First-principles data

With optB88-vdW, we obtain for Fe2MnPt (P-6m2) a heat of formation of 0.15 eV per atom.
With MS-B86bl, we obtain for MgSnSbAs (Cc, #9) (remark: doubtful: it includes the strain energy of another functional's geometry) a heat of formation of -0.22 eV per atom.
Calculations on CsAuSeS (Pmc21, #26) (2 + 2 superlattice) with MACE-MPA-0 (machine-learned potential) yield a heat of formation of -0.61 eV per atom.
Calculations on CsLuTe2 (R-3m, #166) with r²SCAN yield a heat of formation of -1.58 eV per atom.
Calculations on Ba4Pt2CuAu (R3m, #160) (1 + 1 superlattice) with rVV10 (remark: doubtful: it includes the strain energy of another functional's geometry) yield a heat of formation of -0.54 eV per atom.
With PBEsol+D3(BJ), we obtain for NaLiPbGeBr6 (R3) (remark: doubtful: it includes the strain energy of another functional's geometry) a heat of formation of -1.24 eV per atom.
With GGA-PBEsol, we obtain for Ta4WRu3 (P4/mmm, #123) a heat of formation of -0.27 eV per atom.
Calculations on Ru3AsP (P3m1, #156) (1 + 1 superlattice) with MS-PBEl (remark: doubtful: it includes the strain energy of another functional's geometry) yield a heat of formation of -0.26 eV per atom.